First-principles data

RhTeCl in C2/m
functional: HSE06+D3(BJ)
remark: doubtful
electron effective mass m*: 0.46 m0

MgAg2SnTeSe3 in #8
functional: r2SCAN
electron effective mass m*: 0.09 m0